Compound; Case; Theory; Remark; Result
reaction Ti(CH3)Cl3* → TiCl3* + CH3* on Al-terminated γ-TiAl(110) precovered with 6.6 C2H5 per nm²; 1.37 nm² cell; harmonic transition-state theory on RPBE//rev-vdW-DF2; "the surface itself rearranges; an adsorbed state may be short-lived; the barrier may be far too high, as the path may not begin at the reactant's lowest pose; the layer rearranges into a higher form than its reference, and a lower one may exist; may include a further rebuilding of the surface; may be too fast, as any rise to the separated fragments isn't counted; the reactant is unbound in this method, so this means little"; "log10 k_f(200 °C) in s⁻¹ -43.8; log10 k_f(300 °C) in s⁻¹ -34.5; log10 k_f(400 °C) in s⁻¹ -28.0"
surface reaction SiH2Cl2_ad → SiHCl2_ad + H_ad on Si-terminated NiSi2(111) in the presence of 15.6 coadsorbed Ni per nm²; 1.15 nm² cell; harmonic transition-state theory on r2SCAN+rVV10//rev-vdW-DF2; "the same calculation in rev-vdW-DF2 missed its lab check on clean surfaces' barriers; an adsorbed state may be short-lived; it may split as it lands"; "log10 k_f(200 °C) in s⁻¹ 12.3; log10 k_f(300 °C) in s⁻¹ 12.4; log10 k_f(400 °C) in s⁻¹ 12.5"
the reaction CHNH2* → NH2* + CH* on Al-terminated D023-ZrAl3(110); -; harmonic transition-state theory on r2SCAN+rVV10//rev-vdW-DF2; the same calculation in rev-vdW-DF2 missed its lab check on barriers; "log10 k_f(200 °C) in s⁻¹ 6.0; log10 k_f(300 °C) in s⁻¹ 7.4; log10 k_f(400 °C) in s⁻¹ 8.3; log10 of the reverse reaction rate per site in s⁻¹ at unit coverages and 300 °C -10.5"
scission of surface-bound RhCl(CO)2 into surface-bound RhCl(CO) and CO on Rh(211) predosed with Al to 5.6 atoms/nm²; 1.07 nm² cell; harmonic transition-state theory on rev-vdW-DF2; "this method missed its lab check on clean surfaces' barriers; a ligand is bound by another atom than usual; an adsorbed state may be short-lived; it may split as it lands; may be too fast, as any rise to the separated fragments isn't counted"; "log10 k_f(200 °C) in s⁻¹ 12.2; log10 k_f(300 °C) in s⁻¹ 12.3; log10 k_f(400 °C) in s⁻¹ 12.3"
SiH3Cl* → SiH3* + Cl* step on Si-terminated CoSi2(111) at an N,N'-diisopropylacetamidinate (iPr-amd) precoverage of 1.3 nm⁻²; 1.49 nm² cell, iPr-amd: N,N'-diisopropylacetamidinate; harmonic transition-state theory on rev-vdW-DF2; this method missed its lab check on clean surfaces' barriers; "log10 k_f(200 °C) in s⁻¹ 3.5; log10 k_f(300 °C) in s⁻¹ 4.9; log10 k_f(400 °C) in s⁻¹ 6.0; log10 of the reverse reaction rate per site in s⁻¹ at unit coverages and 300 °C -0.7; base-10 logarithm of the reaction probability per incident gas molecule at 300 °C, if not blocked by the layer -7.6"
AlH2(CH2CHCH2)(ads) → AlH(CH2CHCH2)(ads) + H(ads) on Al-terminated Ni2Al3(10-11); -; harmonic transition-state theory on RPBE//rev-vdW-DF2; the barrier may be too low, as DFT didn't follow the whole path; "log10 k_f(200 °C) in s⁻¹ 8.3; log10 k_f(300 °C) in s⁻¹ 9.3; log10 k_f(400 °C) in s⁻¹ 9.9; log10 of the reverse reaction rate per site in s⁻¹ at unit coverages and 300 °C 5.4; reactive sticking coefficient at 300 °C (log10) 0.0"
CHCHCCHCCH* + O* → CHCHCCHCC* + OH* on Ir(100); -; harmonic transition-state theory on optB88-vdW//rev-vdW-DF2; the same calculation in rev-vdW-DF2 missed its lab check on barriers; "log10 of the forward reaction rate per site in s⁻¹ at unit coverages and 200 °C 1.5; log10 of the forward reaction rate per site in s⁻¹ at unit coverages and 300 °C 3.5; log10 of the forward reaction rate per site in s⁻¹ at unit coverages and 400 °C 5.0; log10 of the reverse reaction rate per site in s⁻¹ at unit coverages and 300 °C 5.2"
reaction AlCpCl* → AlCl* + (Cp)* on Al-terminated NiAl(100); -; harmonic transition-state theory on RPBE//rev-vdW-DF2; an adsorbate's ring lies on the surface, and has nearly left its metal; "log10 k_f(200 °C) in s⁻¹ 3.0; log10 k_f(300 °C) in s⁻¹ 4.9; log10 k_f(400 °C) in s⁻¹ 6.3"
the reaction (CH3)3CNH2* → CH3C(CH2)(CH3)NH2* + H* on Ru(0001) precovered with 2.9 CH2CHCH2 per nm²; 1.02 nm² cell; harmonic transition-state theory on RPBE//rev-vdW-DF2; "may be too fast, as any rise to the separated fragments isn't counted; the reactant is unbound in this method, so this means little"; "log10 k_f(200 °C) in s⁻¹ 2.1; log10 k_f(300 °C) in s⁻¹ 3.8; log10 k_f(400 °C) in s⁻¹ 5.1"
reaction Si2Cl6* → 2 SiCl3* on Co/Si-terminated CoSi(100) precovered with 0.6 iPr-dad per nm²; 1.56 nm² cell, iPr-dad: 1,4-diisopropyl-1,4-diazabutadiene; harmonic transition-state theory on RPBE//rev-vdW-DF2; "an adsorbed state may be short-lived; the saddle is mainly another motion than the bond's breaking; may be too fast, as any rise to the separated fragments isn't counted; further bonds break past the saddle; the reactant is unbound in this method, so this means little"; "log10 k_f(200 °C) in s⁻¹ 9.6; log10 k_f(300 °C) in s⁻¹ 10.2; log10 k_f(400 °C) in s⁻¹ 10.7"
reaction TaH(NH2)Cp2* → TaHCp2(NH)* + H* on N-terminated ε-TaN(10-11); -; harmonic transition-state theory on optB88-vdW//rev-vdW-DF2; "the same calculation in rev-vdW-DF2 missed its lab check on barriers; an adsorbate's ring lies on the surface, and has nearly left its metal"; "log10 k_f(200 °C) in s⁻¹ 8.5; log10 k_f(300 °C) in s⁻¹ 9.3; log10 k_f(400 °C) in s⁻¹ 9.9"
WOCl4* → WCl4* + O* on the Si-terminated tetragonal WSi2(112) surface with 3.2 N(CH3)2/nm² preadsorbed; 1.24 nm² cell; harmonic transition-state theory on rev-vdW-DF2; "this method missed its lab check on clean surfaces' barriers; the barrier may be far too high, as the path may not begin at the reactant's lowest pose; the surface itself rearranges; the path may rise further; only an estimate, as no saddle converged; may be too fast, as any rise to the separated fragments isn't counted"; "log10 k_f(200 °C) in s⁻¹ -3.4; log10 k_f(300 °C) in s⁻¹ -0.5; log10 k_f(400 °C) in s⁻¹ 1.5"
the reaction cyclo[C(CH3)N(CH3)SiN(CH3)]* → SiN(C(CH3)(NCH3))(CH3)* on Co(0001); -; harmonic transition-state theory on optB88-vdW//rev-vdW-DF2; the same calculation in rev-vdW-DF2 missed its lab check on barriers; "log10 k_f(200 °C) in s⁻¹ 9.2; log10 k_f(300 °C) in s⁻¹ 9.9; log10 k_f(400 °C) in s⁻¹ 10.3; log10 of the reverse rate constant in s⁻¹ at 300 °C 8.0"
reaction Al(C2H5)2(EtCp)* → Al(C2H5)2* + (EtCp)* on Al/Co-terminated CoAl(110); -; harmonic transition-state theory on RPBE//rev-vdW-DF2; "an adsorbate's ring lies on the surface, and has nearly left its metal; may include the slab's own magnetism"; "log10 k_f(200 °C) in s⁻¹ 12.7; log10 k_f(300 °C) in s⁻¹ 13.0; log10 k_f(400 °C) in s⁻¹ 13.1"
CH3OH(a) → CH3(a) + OH(a) on Mo(321) precovered with 3.6 × 10¹⁴ N(CH3)2/cm²; 1.11 nm² cell; harmonic transition-state theory on RPBE//rev-vdW-DF2; the reactant is unbound in this method, so this means little; "log10 k_f(200 °C) in s⁻¹ 4.5; log10 k_f(300 °C) in s⁻¹ 6.0; log10 k_f(400 °C) in s⁻¹ 7.1"
the reaction Ru(acac)3* + H* → Ru(acac)2* + Hacac* on Al/Ru-terminated RuAl(110); Hacac: acetylacetone (enol), acac: acetylacetonate; harmonic transition-state theory on r2SCAN+rVV10//rev-vdW-DF2; "the same calculation in rev-vdW-DF2 missed its lab check on barriers; the energy of spin polarization is rev-vdW-DF2's; the path may rise further; the barrier may be far too high, as the path may not begin at the reactant's lowest pose; only an estimate, as no saddle converged; the slab's lower magnetic state isn't used"; "log10 of the forward reaction rate per site in s⁻¹ at unit coverages and 200 °C -12.7; log10 of the forward reaction rate per site in s⁻¹ at unit coverages and 300 °C -8.4; log10 of the forward reaction rate per site in s⁻¹ at unit coverages and 400 °C -5.4; log10 of the reverse reaction rate per site in s⁻¹ at unit coverages and 300 °C -7.8"
splitting of surface-bound SiBr3I into surface-bound SiBr2I and one bromine adatom on the molybdenum/silicon-terminated (110) face of tetragonal MoSi2; -; harmonic transition-state theory on optB88-vdW//rev-vdW-DF2; "the same calculation in rev-vdW-DF2 missed its lab check on barriers; the barrier may be too low, as DFT didn't follow the whole path"; "log10 k_f(200 °C) in s⁻¹ 9.1; log10 k_f(300 °C) in s⁻¹ 9.7; log10 k_f(400 °C) in s⁻¹ 10.1; log10 of the reverse reaction rate per site in s⁻¹ at unit coverages and 300 °C 3.5; reactive sticking coefficient at 300 °C (log10) 0.0"
reaction SiH3Cl* → SiH3* + Cl* on Si-terminated MnP-type RhSi(011) (axes b < a < c) precovered with 8.8 Cl per nm²; 1.58 nm² cell; harmonic transition-state theory on rev-vdW-DF2; this method missed its lab check on clean surfaces' barriers; "log10 k_f(200 °C) in s⁻¹ -4.0; log10 k_f(300 °C) in s⁻¹ -1.3; log10 k_f(400 °C) in s⁻¹ 0.6; log10 of the reverse reaction rate per site in s⁻¹ at unit coverages and 300 °C -2.2; base-10 logarithm of the reaction probability per incident gas molecule at 300 °C, if not blocked by the layer -14.6"
the reaction Hf(NH)F3* + H* → Hf(NH)F2* + HF* on Hf/N-terminated HfN(100); -; harmonic transition-state theory on optB88-vdW//rev-vdW-DF2; "the same calculation in rev-vdW-DF2 missed its lab check on barriers; freeing the products takes more than this barrier; a much lower path may exist; no saddle, and the path may rise further; a reactant or product has no intact minimum"; "log10 of the forward reaction rate per site in s⁻¹ at unit coverages and 200 °C -21.3; log10 of the forward reaction rate per site in s⁻¹ at unit coverages and 300 °C -15.2; log10 of the forward reaction rate per site in s⁻¹ at unit coverages and 400 °C -10.9"
SiH2Cl2* dissociating to SiHCl2* and H* on δ-Ni2Si(100) (b < a < c), Ni-terminated and precovered with 22.9 Ni/nm²; 1.05 nm² cell; harmonic transition-state theory on RPBE//rev-vdW-DF2; "an adsorbed state may be short-lived; it may split as it lands; the saddle is mainly another motion than the bond's breaking"; "log10 k_f(200 °C) in s⁻¹ 11.4; log10 k_f(300 °C) in s⁻¹ 11.6; log10 k_f(400 °C) in s⁻¹ 11.7"
step H2O* → OH* + H* on O-precovered CsCl-type RuSi(110) (Ru/Si termination, 13.4 O nm⁻²); 0.97 nm² cell; harmonic transition-state theory on r2SCAN+rVV10//rev-vdW-DF2; "the same calculation in rev-vdW-DF2 missed its lab check on clean surfaces' barriers; the surface itself rearranges; the layer has a lower arrangement that the search missed; the layer rearranges into a higher form than its reference, and a lower one may exist; may include a further rebuilding of the surface"; "log10 k_f(200 °C) in s⁻¹ 3.0; log10 k_f(300 °C) in s⁻¹ 4.7; log10 k_f(400 °C) in s⁻¹ 5.9"
reaction Ni(dmap)2* → Ni(CH3N(CH3)CH2C(CH3)O)(dmap)* + H* on Ni/Si-terminated NiSi(111) precovered with 7.8 Ni per nm²; 1.54 nm² cell, dmap: 1-dimethylamino-2-propoxide; harmonic transition-state theory on rev-vdW-DF2; "this method missed its lab check on clean surfaces' barriers; the barrier may be too high, as the path starts above the reactants' lowest state; may be too fast, as any rise to the separated fragments isn't counted"; "log10 k_f(200 °C) in s⁻¹ 1.6; log10 k_f(300 °C) in s⁻¹ 3.6; log10 k_f(400 °C) in s⁻¹ 5.1; reactive sticking coefficient at 300 °C (log10) 0.0"
Al(C2H5)3* + CuI* → Al(C2H5)3I* + Cu* step on the (101) facet of θ-phase CuAl2 with Al/Cu termination; -; harmonic transition-state theory on optB88-vdW//rev-vdW-DF2; "the same calculation in rev-vdW-DF2 missed its lab check on barriers; only an estimate, as no saddle converged"; "log10 of the forward reaction rate per site in s⁻¹ at unit coverages and 200 °C -0.1; log10 of the forward reaction rate per site in s⁻¹ at unit coverages and 300 °C 1.9; log10 of the forward reaction rate per site in s⁻¹ at unit coverages and 400 °C 3.4; log10 of the reverse reaction rate per site in s⁻¹ at unit coverages and 300 °C 3.9"
reaction Sc(MeCp)* → Sc(cyclo[C(CH2)CHCHCHCH])* + H* on Sc/Si-terminated ScSi(010) (axes c < a < b); -; harmonic transition-state theory on r2SCAN+rVV10//rev-vdW-DF2; "the same calculation in rev-vdW-DF2 missed its lab check on barriers; the barrier may be too low, as DFT didn't follow the whole path"; "log10 k_f(200 °C) in s⁻¹ 8.0; log10 k_f(300 °C) in s⁻¹ 8.7; log10 k_f(400 °C) in s⁻¹ 9.3; log10 of the reverse reaction rate per site in s⁻¹ at unit coverages and 300 °C 5.2"
IrF6(ads) → IrF5(ads) + F(ads) on Si-terminated IrSi(011), axes b < a < c, at an Cl precoverage of 7.6 nm⁻²; 1.57 nm² cell; harmonic transition-state theory on r2SCAN+rVV10//rev-vdW-DF2; "the same calculation in rev-vdW-DF2 missed its lab check on clean surfaces' barriers; the barrier may be too high, as the path starts above the reactants' lowest state; the layer rearranges into a higher form than its reference, and a lower one may exist; the saddle is mainly another motion than the bond's breaking; may be too fast, as any rise to the separated fragments isn't counted"; "log10 k_f(200 °C) in s⁻¹ 9.5; log10 k_f(300 °C) in s⁻¹ 10.0; log10 k_f(400 °C) in s⁻¹ 10.4"
AlH(CH3)Cl(ads) → AlH(CH3)(ads) + Cl(ads) on Al/Cu-terminated η2-CuAl(001) in the b < c < a axis setting; -; harmonic transition-state theory on rev-vdW-DF2; this method missed its lab check on barriers; "log10 k_f(200 °C) in s⁻¹ 8.5; log10 k_f(300 °C) in s⁻¹ 9.3; log10 k_f(400 °C) in s⁻¹ 9.8; log10 of the reverse reaction rate per site in s⁻¹ at unit coverages and 300 °C 8.8; reactive sticking coefficient at 300 °C (log10) 0.0"
the reaction NbF5* → NbF4* + F* on Si-terminated NbSi2(10-12) precovered with 9.8 H per nm²; 1.53 nm² cell; harmonic transition-state theory on optB88-vdW//rev-vdW-DF2; "the same calculation in rev-vdW-DF2 missed its lab check on clean surfaces' barriers; it may split as it lands; the layer rearranges into a higher form than its reference, and a lower one may exist; may be too fast, as any rise to the separated fragments isn't counted"; "log10 k_f(200 °C) in s⁻¹ 6.6; log10 k_f(300 °C) in s⁻¹ 7.4; log10 k_f(400 °C) in s⁻¹ 8.0"
reaction Ti(N(CH3)2)2Cl2* → Ti(N(CH3)2)2Cl* + Cl* on Al-terminated Al3Ti(110) precovered with 8.6 C per nm²; 1.4 nm² cell; harmonic transition-state theory on r2SCAN+rVV10//rev-vdW-DF2; "the same calculation in rev-vdW-DF2 missed its lab check on clean surfaces' barriers; the surface itself rearranges; the layer rearranges into a lower form than its reference; it may split as it lands; the layer has a lower arrangement that the search missed; the barrier may be too high, as the path starts above the reactants' lowest state; counts from the reactant's rearranged layer; may include a further rebuilding of the surface; the barrier may be too low, as DFT didn't follow the whole path"; "log10 k_f(200 °C) in s⁻¹ 8.5; log10 k_f(300 °C) in s⁻¹ 9.3; log10 k_f(400 °C) in s⁻¹ 9.9"